DFT results

Crystal & Space group & Method & Remark & Result \\
\hline
monoclinic zinc molybdate & - & DFT (r2SCAN) & doubtful: two programs disagree under PBEsol & average lattice thermal conductivity at 300 K 3.731 W/mK; isotropic average of the lattice thermal conductivity tensor at 300 K in the absence of isotopic disorder 3.763 W/mK \\
NbTa2Mo & Fm-3m & HSE12s+SOC & - & calculated energy gap 0.00 eV \\
Ag$_{2}$CuAl & Pmmm & PET-OMAD-S (machine-learned potential) & - & Voigt–Reuss–Hill shear modulus 31.47 GPa; polycrystalline Young's modulus (Hill) 86.61 GPa; Poisson's ratio (Hill) 0.376; longitudinal acoustic velocity (polycrystalline average) 4.306 km s⁻¹; isotropic aggregate V$_{S}$ 1.919 km s⁻¹; elastic Debye temperature θ$_{D}$ 262.1 K \\
MgO2 & Pa-3 & DFT-PBEsol & - & Voigt–Reuss–Hill shear modulus 87.30 GPa; polycrystalline Young's modulus (Hill) 216.5 GPa; elastic stiffness constant C$_{11}$ 259.2 GPa; elastic stiffness constant C$_{12}$ 78.57 GPa; elastic stiffness constant C$_{44}$ 85.33 GPa; Poisson's ratio (Hill) 0.240 \\